DFT results

At the PET-MAD-S 1.6 (machine-learned potential) level, SrMg2Au2Pb2 in R-3m shows a lowest optical phonon at the zone centre (negative if imaginary) of 28.19 cm⁻¹.